DFT results

Within DFT (PBEsol), monoclinic ZrTiSiGe in #6 is found to have a shortest distance from Ge to its first shell of neighbours of 2.653 Å and a longest distance from Ge to its first shell of neighbours of 3.314 Å.